Simulation summary

Within r2SCAN+rVV10 and r2SCAN, Ca3Ba3As4P2 (P-62m, No. 189) (remark: signs depend on the cell's orientation) is found to have a piezoelectric strain coefficient (d11) of -6.4 pC/N.
InLa3Se6 (Cmc21, No. 36) was studied in r2SCAN+rVV10 and r2SCAN (remark: signs depend on the cell's orientation), where its piezoelectric strain coefficient (d15) equals 3.2 pC/N, its piezoelectric strain coefficient (d24) equals 1.1 pC/N, its piezoelectric strain coefficient (d31) equals 0.0 pC/N, its piezoelectric strain coefficient (d32) equals -1.3 pC/N and its piezoelectric strain coefficient (d33) equals 1.0 pC/N.
Co5V4As5 (I-4, No. 82) was studied in r²SCAN (remark: signs depend on the cell's orientation), where its piezoelectric strain coefficient (d14) equals 7.9 pC/N, its piezoelectric strain coefficient (d15) equals -5.7 pC/N, its piezoelectric strain coefficient (d31) equals -2.5 pC/N and its piezoelectric strain coefficient (d36) equals 7.8 pC/N.
Within r²SCAN, Na4Ga3Ge3O12Cl (P-43n) (remark: signs depend on the cell's orientation) is found to have a piezoelectric strain coefficient (d14) of 6.7 pC/N.
Within r2SCAN+U and HSE06, V3NiO8 (P1, No. 1) (remark: signs depend on the cell's orientation) is found to have a piezoelectric strain coefficient (d11) of -1.2 pC/N, a piezoelectric strain coefficient (d12) of -0.1 pC/N, a piezoelectric strain coefficient (d13) of 2.9 pC/N, a piezoelectric strain coefficient (d14) of 0.7 pC/N, a piezoelectric strain coefficient (d15) of -3.2 pC/N and a piezoelectric strain coefficient (d16) of -4.3 pC/N.
BaCuSe2O6 (Pmn21, No. 31) was studied in r2SCAN and HSE06 (remark: signs depend on the cell's orientation), where its piezoelectric strain coefficient (d15) equals 3.3 pC/N, its piezoelectric strain coefficient (d24) equals -2.0 pC/N, its piezoelectric strain coefficient (d31) equals 7.0 pC/N, its piezoelectric strain coefficient (d32) equals -6.2 pC/N and its piezoelectric strain coefficient (d33) equals -5.6 pC/N.
Ag2BaSiSe2S2 (C2, No. 5) was studied in r2SCAN+rVV10 and r2SCAN (remark: signs depend on the cell's orientation), where its piezoelectric strain coefficient (d34) equals -0.6 pC/N and its piezoelectric strain coefficient (d36) equals -11.6 pC/N.
nickel cobalt pyrophosphate (C2, No. 5) was studied in r2SCAN+U and HSE06 (remark: signs depend on the cell's orientation), where its piezoelectric strain coefficient (d14) equals 1.0 pC/N, its piezoelectric strain coefficient (d16) equals 16.3 pC/N, its piezoelectric strain coefficient (d21) equals -0.3 pC/N, its piezoelectric strain coefficient (d22) equals 0.5 pC/N, its piezoelectric strain coefficient (d23) equals -0.5 pC/N and its piezoelectric strain coefficient (d25) equals -0.6 pC/N.
BiB2O4F (P32) was studied in r²SCAN (remark: signs depend on the cell's orientation), where its piezoelectric strain coefficient (d11) equals 0.0 pC/N, its piezoelectric strain coefficient (d14) equals -3.0 pC/N, its piezoelectric strain coefficient (d15) equals 8.2 pC/N, its piezoelectric strain coefficient (d22) equals -1.1 pC/N, its piezoelectric strain coefficient (d31) equals 0.7 pC/N and its piezoelectric strain coefficient (d33) equals 5.7 pC/N.
Within r²SCAN, rubidium chlorate (R3m, No. 160) (remark: signs depend on the cell's orientation) is found to have a piezoelectric strain coefficient (d15) of -9.0 pC/N, a piezoelectric strain coefficient (d22) of 2.3 pC/N, a piezoelectric strain coefficient (d31) of 4.6 pC/N and a piezoelectric strain coefficient (d33) of -23.1 pC/N.
RbVO2(SO4)·3H2O (P21) was studied in r²SCAN (remark: signs depend on the cell's orientation), where its piezoelectric strain coefficient (d14) equals 2.0 pC/N, its piezoelectric strain coefficient (d16) equals -8.6 pC/N, its piezoelectric strain coefficient (d21) equals 1.0 pC/N, its piezoelectric strain coefficient (d22) equals -2.5 pC/N, its piezoelectric strain coefficient (d23) equals -4.3 pC/N and its piezoelectric strain coefficient (d25) equals 4.3 pC/N.
Within r2SCAN+U and HSE06, Ti4MgO8 (P1, No. 1) (remark: signs depend on the cell's orientation) is found to have a piezoelectric strain coefficient (d31) of -1.4 pC/N, a piezoelectric strain coefficient (d32) of 2.9 pC/N, a piezoelectric strain coefficient (d33) of -1.1 pC/N, a piezoelectric strain coefficient (d34) of 5.9 pC/N, a piezoelectric strain coefficient (d35) of -4.0 pC/N and a piezoelectric strain coefficient (d36) of -8.3 pC/N.
cerium formate (R3m, No. 160) was studied in r2SCAN+U and HSE06 (remark: signs depend on the cell's orientation), where its piezoelectric strain coefficient (d15) equals -8.9 pC/N, its piezoelectric strain coefficient (d22) equals 4.5 pC/N, its piezoelectric strain coefficient (d31) equals 0.7 pC/N and its piezoelectric strain coefficient (d33) equals -3.9 pC/N.
Na5Tm4Si4O16F (I-4) was studied in r²SCAN (remark: signs depend on the cell's orientation), where its piezoelectric strain coefficient (d14) equals -1.2 pC/N, its piezoelectric strain coefficient (d15) equals -0.1 pC/N, its piezoelectric strain coefficient (d31) equals -3.4 pC/N and its piezoelectric strain coefficient (d36) equals -2.1 pC/N.
Within r²SCAN, HgBeS2 (Pna21) (remark: signs depend on the cell's orientation) is found to have a piezoelectric strain coefficient (d15) of 7.9 pC/N, a piezoelectric strain coefficient (d24) of 8.1 pC/N, a piezoelectric strain coefficient (d31) of 1.6 pC/N, a piezoelectric strain coefficient (d32) of 2.6 pC/N and a piezoelectric strain coefficient (d33) of -3.3 pC/N.
ordered Cd0.5Zn0.5Te (Cm, No. 8) was studied in r2SCAN+rVV10 and r2SCAN (remark: signs depend on the cell's orientation), where its piezoelectric strain coefficient (d31) equals -1.3 pC/N, its piezoelectric strain coefficient (d32) equals 0.2 pC/N, its piezoelectric strain coefficient (d33) equals 1.5 pC/N and its piezoelectric strain coefficient (d35) equals 0.6 pC/N.
AlB12C2 (Cm, No. 8) was studied in r2SCAN and HSE06 (remark: signs depend on the cell's orientation), where its piezoelectric strain coefficient (d31) equals 0.5 pC/N, its piezoelectric strain coefficient (d32) equals -0.3 pC/N, its piezoelectric strain coefficient (d33) equals -0.7 pC/N and its piezoelectric strain coefficient (d35) equals 2.9 pC/N.
Within r2SCAN+rVV10 and r2SCAN, tin(II) phosphite (Cc, No. 9) (remark: signs depend on the cell's orientation) is found to have a piezoelectric strain coefficient (d11) of 6.2 pC/N, a piezoelectric strain coefficient (d12) of -3.0 pC/N, a piezoelectric strain coefficient (d13) of 7.8 pC/N, a piezoelectric strain coefficient (d15) of 10.0 pC/N, a piezoelectric strain coefficient (d24) of 9.9 pC/N and a piezoelectric strain coefficient (d26) of -16.6 pC/N.
Sc2CrVO6 (R3) was studied in PBEsol+U (remark: signs depend on the cell's orientation), where its piezoelectric strain coefficient (d11) equals -1.7 pC/N, its piezoelectric strain coefficient (d14) equals -4.7 pC/N, its piezoelectric strain coefficient (d15) equals -15.2 pC/N, its piezoelectric strain coefficient (d22) equals -3.4 pC/N, its piezoelectric strain coefficient (d31) equals -1.4 pC/N and its piezoelectric strain coefficient (d33) equals 5.5 pC/N.
Within r²SCAN, cesium dihydrogen phosphate (P21, No. 4) (remark: signs depend on the cell's orientation) is found to have a piezoelectric strain coefficient (d14) of -0.1 pC/N, a piezoelectric strain coefficient (d16) of -2.0 pC/N, a piezoelectric strain coefficient (d21) of -0.3 pC/N, a piezoelectric strain coefficient (d22) of 1.5 pC/N, a piezoelectric strain coefficient (d23) of -4.0 pC/N and a piezoelectric strain coefficient (d25) of 5.8 pC/N.
Ga3SiCN3 (Pm, No. 6) was studied in r²SCAN (remark: signs depend on the cell's orientation), where its piezoelectric strain coefficient (d11) equals 1.9 pC/N, its piezoelectric strain coefficient (d12) equals -0.9 pC/N, its piezoelectric strain coefficient (d13) equals -1.0 pC/N, its piezoelectric strain coefficient (d15) equals -0.3 pC/N, its piezoelectric strain coefficient (d24) equals -0.9 pC/N and its piezoelectric strain coefficient (d26) equals -1.8 pC/N.
Within r2SCAN+U and HSE06, In2CrVO6 (R3) (remark: signs depend on the cell's orientation) is found to have a piezoelectric strain coefficient (d11) of -5.3 pC/N, a piezoelectric strain coefficient (d14) of 5.6 pC/N, a piezoelectric strain coefficient (d15) of -15.1 pC/N, a piezoelectric strain coefficient (d22) of -4.6 pC/N, a piezoelectric strain coefficient (d31) of -1.9 pC/N and a piezoelectric strain coefficient (d33) of 8.2 pC/N.
Within r²SCAN, RbSbB2O6 (Cc, No. 9) (remark: signs depend on the cell's orientation) is found to have a piezoelectric strain coefficient (d11) of 1.6 pC/N, a piezoelectric strain coefficient (d12) of -1.2 pC/N, a piezoelectric strain coefficient (d13) of -1.0 pC/N, a piezoelectric strain coefficient (d15) of -0.7 pC/N, a piezoelectric strain coefficient (d24) of -1.0 pC/N and a piezoelectric strain coefficient (d26) of -3.0 pC/N.
Within r²SCAN, ordered RuAs0.5P1.5 (Pm, No. 6) (remark: signs depend on the cell's orientation) is found to have a piezoelectric strain coefficient (d31) of -0.1 pC/N, a piezoelectric strain coefficient (d32) of -0.2 pC/N, a piezoelectric strain coefficient (d33) of -0.1 pC/N and a piezoelectric strain coefficient (d35) of 0.0 pC/N.